Sr2Zn2Si in C2/m, No. 12
functional: DFT-r2SCAN
mean Bader charge (Sr): 1.33 e
mean Bader charge (Zn): -0.68 e
mean Bader charge (Si): -1.29 e